When YScAlN3 in P3m1 is calculated with PET-OMAD-S (machine-learned potential), the VRH shear modulus G is 116.7 GPa, the Young's modulus E in the Hill approximation is 292.1 GPa, the elastic modulus C11 is 360.8 GPa, the elastic modulus C12 is 129.6 GPa, the elastic modulus C13 is 92.31 GPa and the elastic modulus C33 is 416.2 GPa.
We ran DFT (r2SCAN) on wurtzite MgO and found that its VRH shear modulus G is 47.64 GPa, its Young's modulus E in the Hill approximation is 126.7 GPa, its elastic modulus C11 is 208.9 GPa, its elastic modulus C12 is 108.7 GPa and its elastic modulus C13 is 103.3 GPa. When MgO (Fm-3m) is measured, the shear modulus is 130 GPa and the Young's modulus is 305 GPa (ceramic).
When rock-salt InAs in Fm-3m is calculated with PET-MAD-S 1.6 (machine-learned potential), the VRH shear modulus G is 30.17 GPa, the Young's modulus E in the Hill approximation is 77.76 GPa, the elastic modulus C11 is 133.4 GPa, the elastic modulus C12 is 25.19 GPa, the elastic modulus C44 is 19.98 GPa and the Poisson's ratio (Voigt–Reuss–Hill average) is 0.288. Experiment gives InAs (F-43m) a shear modulus of 28 GPa, a Young's modulus of 76 GPa (polycrystal) and a Poisson's ratio of 0.28 (polycrystal).
We ran SevenNet-l3i5 (machine-learned potential) on CdGeN2 in P3m1 and found that its VRH shear modulus G is 45.83 GPa, its Young's modulus E in the Hill approximation is 122.3 GPa, its elastic modulus C11 is 162.3 GPa, its elastic modulus C12 is 91.36 GPa, its elastic modulus C13 is 86.27 GPa and its elastic modulus C33 is 287.1 GPa.
We ran MACE-MPA-0 (machine-learned potential) on cubic AsS in #225 and found that its VRH shear modulus G is 19.66 GPa, its Young's modulus E in the Hill approximation is 54.25 GPa, its elastic modulus C11 is 179.7 GPa, its elastic modulus C12 is 23.12 GPa, its elastic modulus C44 is 3.60 GPa and its Poisson's ratio (Voigt–Reuss–Hill average) is 0.380.
We ran DFT-PBE on rhombohedral MgZnO2 in #166 and found that its VRH shear modulus G is 74.73 GPa, its Young's modulus E in the Hill approximation is 193.5 GPa and its structural energy difference relative to the Pmc21 form is 47.44 meV atom⁻¹.
When rhombohedral Al5P3Sb2 in #160 is calculated with PET-MAD-S 1.6+D3(BJ) (machine-learned potential), the VRH shear modulus G is 37.15 GPa, the Young's modulus E in the Hill approximation is 94.32 GPa, the elastic modulus C11 is 119.5 GPa, the elastic modulus C12 is 43.09 GPa, the elastic modulus C13 is 36.62 GPa and the elastic modulus C33 is 143.2 GPa.
We ran DFT-PBEsol on BaSrNI in R3m and found that its VRH shear modulus G is 21.95 GPa, its Young's modulus E in the Hill approximation is 56.20 GPa, its elastic modulus C11 is 72.55 GPa, its elastic modulus C12 is 28.46 GPa and its elastic modulus C13 is 25.06 GPa.
We ran SevenNet-0 (machine-learned potential) on PbSi2N4 in I-42d and found that its VRH shear modulus G is 56.48 GPa, its Young's modulus E in the Hill approximation is 150.7 GPa, its elastic modulus C11 is 221.7 GPa, its elastic modulus C12 is 109.7 GPa, its elastic modulus C13 is 134.1 GPa and its elastic modulus C33 is 169.2 GPa.
We ran MACE-MPA-0+D3(BJ) (machine-learned potential) on rhombohedral InScO3 in #161 and found that its VRH shear modulus G is 73.28 GPa, its Young's modulus E in the Hill approximation is 192.2 GPa, its elastic modulus C11 is 283.5 GPa, its elastic modulus C12 is 141.7 GPa, its elastic modulus C13 is 110.9 GPa and its elastic modulus C33 is 242.9 GPa.
We ran MACE-MPA-0 (machine-learned potential) on orthorhombic ScTaV2Re2 in #44 and found that its VRH shear modulus G is 60.34 GPa and its Young's modulus E in the Hill approximation is 165.0 GPa.
We ran MACE-MPA-0 (machine-learned potential) on cubic Cu2AgAl in #225 and found that its VRH shear modulus G is 19.12 GPa, its Young's modulus E in the Hill approximation is 54.36 GPa, its elastic modulus C11 is 116.3 GPa, its elastic modulus C12 is 114.9 GPa, its elastic modulus C44 is 60.56 GPa and its Poisson's ratio (Voigt–Reuss–Hill average) is 0.421.